* reaction HiPr-amd* → iPr-amd* + H* on Ni/Si-terminated NiSi(010) (axes b < a < c), HiPr-amd: N,N'-diisopropylacetamidine, iPr-amd: N,N'-diisopropylacetamidinate: rev-vdW-DF2 N-H separation at the saddle point for the dissociating bond 1.51 Å, imaginary frequency of the transition state (magnitude, rigid slab) 1124 cm^-1, q_ads(TS), net Bader charge -1.68 e, change in forward activation energy on including zero-point energy -0.21 eV
* amorphous Ga-Zn-O with Ga:Zn = 1:1, Ga atom (bonded to 4 O; 3.19 Å from the defect) at interstitial H (charge -1; as H on metal; nearest metals Ga at 1.6 Å, Zn at 1.7 Å, Zn at 2.7 Å, Ga at 2.7 Å and Ga at 3.2 Å): r2SCAN (remark: such values missed their lab check; a learned potential made the glass; usually not the lowest form at this charge; includes a lasting rearrangement of the glass) ⁷¹Ga quadrupole coupling constant (C_Q) 13.9 MHz, EFG tensor asymmetry 0.62
* anatase O2Ti, copper-for-titanium substitution, net magnetization 5 μB (q = +2), 4 μB (q = +1): HSE06 (remark: the same atoms are lower as another defect; from an extrapolated curve; such barriers missed their lab check, and real ones can be far lower) classical activation energy for electron capture at charge +2, from the CC diagram 1.37 eV, Marcus electron-capture barrier, q = +2 0.90 eV
* TaSi2 [P6222], B trapped at a vacancy of Si, B next to 7 Si and 5 Ta: r2SCAN+rVV10 on rescaled r2SCAN geometries (remark: not checked against measurements) binding energy of interstitial boron to the vacancy excluding ZPE (positive for attraction) 2.23 eV, vacancy trap binding energy for the boron interstitial (attraction positive, r2SCAN ZPVE included) 2.29 eV
* amorphous In-Zn-O with In:Zn = 2:1, O atom (bonded to 2 In and 1 Zn; 3.24 Å from the defect) at an O vacancy (charge 0; the missing O was bonded to 4 In; nearest metals In at 1.7 Å, In at 2.4 Å, In at 2.5 Å, In at 2.8 Å and Zn at 3.7 Å): HSE06 on r2SCAN geometries (remark: such values missed their lab check; a learned potential made the glass; includes a lasting rearrangement of the glass) ¹⁷O C_Q 4.98 MHz
* HCOOH adsorbed on Mo(110) precovered with 2.7 CH2CHCH2 per nm², 1.12 nm² cell: r2SCAN+rVV10//rev-vdW-DF2 (remark: the same calculation in rev-vdW-DF2 missed its lab check on clean surfaces) adsorption energy ΔE_ads (exothermic negative) -1.74 eV, change in adsorption energy relative to the clean surface (positive = weaker binding) 0.19 eV
* N on O's site with added H near the interface of amorphous Al2O3 on bixbyite In2O3(001), 7.2 Å into the bixbyite In2O3 from interface 1: HISS (remark: one site in one model; the passivant doesn't stay bonded at the defect; a nearby site is lower; a lower state of another sort isn't counted; includes a wider rearrangement of the stack; an unsure charge correction; its depth differs with its charge; the same calculation in HSE06 missed its lab check) E_V-referenced ε(+6/+5) of bixbyite In2O3 0.94 eV
* β-N4Si3 [P63/m, No. 176], complex formed by a phosphorus-for-silicon substitution and a titanium-for-silicon substitution, charge +1, atom: N with 1 P at 1.62 Å, 1 Si at 1.75 Å and 1 Ti at 1.94 Å, 1.6 Å from the defect: r2SCAN ΔSCF (remark: such values missed their lab check) nitrogen 1s core-electron binding energy minus its value at the same site in the defect-free lattice 0.67 eV, N 1s core-level binding energy shift relative to the average over N sites in the perfect crystal 0.77 eV, initial-state term of ΔE_B(N 1s) (defective minus perfect crystal, same site) 0.94 eV, final-state relaxation contribution to the N 1s BE shift from the perfect-lattice value at the same site -0.27 eV
* a-SiO2 with an areal fluorine density of 4.1×10¹⁴ cm⁻², etch step (*O)SiF3 + CF3(g) → *O• + SiF3(CF3)(g) (CF3• breaking the last Si-O back bond, from the Si side; once the site has reacted with 1 HF), site with one Si atom initially bonded to three F (1.56, 1.56, 1.57 Å) and one O (1.60 Å), 1.45 nm² surface cell: transition-state theory on rev-vdW-DF2//r2SCAN+rVV10 (remark: r2SCAN+rVV10 missed its lab check on barriers; one patch of a glass that a learned potential made; one site of one small amorphous model; semilocal DFT tends to lower or remove radicals' barriers; the products lie above the transition state; the surface is metastable, as it has a lower form) log10(rate/s⁻¹) per free site, from the gas at 1 Torr and 25 °C -38.1, log10(rate/s⁻¹) per free site, from the gas at 1 Torr and 250 °C -21.2, log10(rate/s⁻¹) per free site, from the gas at 1 Torr and 600 °C -11.9, log10 of the rate constant (s⁻¹) from the adsorbed state at 25 °C -31.4, log10 of the rate constant (s⁻¹) from the adsorbed state at 250 °C -13.0, log10 of the rate constant (s⁻¹) from the adsorbed state at 600 °C -3.2
* amorphous Ta2O5 surface at a coverage of 4.7 OH per nm², C atom (in C5H16NSi, which has no bond to the surface; bonded to 3 H and N; C-N 1.48 Å) of reacted SiMe3(NMe2) (turned into C5H16NSi (with H from the slab, with no bond to the surface)), adsorbate coverage of 0.79 per nm²: r2SCAN+rVV10 (remark: one small patch, and a learned potential made the glass; the surface is metastable, as it has a lower form; other products may be lower) d_C-H 1.09 Å, height above the topmost non-hydrogen atom of the adsorbate-free surface 1.8 Å
* single Ta adatom at a close-packed step of fcc Co(100): RPBE (remark: the same calculation in r2SCAN+rVV10 missed its lab check on barriers; the adatom is metastable, as it's lower once it enters or rearranges the surface) hopping activation energy on the upper side of the step, on the terrace 0.754 eV, diffusion barrier for hopping along the lower step edge 0.294 eV, step-down diffusion barrier via the hopping mechanism, relative to the upper-edge site 1.432 eV, Ehrlich–Schwöbel barrier via hopping (saddle-point energy at the step minus that on the terrace) 0.824 eV, push-out barrier for step descent, from the upper edge 0.545 eV, Ehrlich-Schwoebel (ES) barrier, exchange mechanism, as descent saddle minus terrace saddle -0.063 eV
* third intermediate in the aqueous cleavage of the Si-N bond of Si(NH2)3-N(SiH3)2 (a cluster model of silicon nitride) by H2O2 (keeping its O-O bond), 3 further explicit waters, etchant at 1 mol/L, associative path; at this point: adduct: ωB97M-V/SMD//B3LYP-D4 Wiberg bond order (WBO) of the silicon–nitrogen bond to the leaving group 0.60, intrinsic atomic orbital partial charge on the central silicon atom 1.68 e, IAO atomic charge on the departing N atom -1.32 e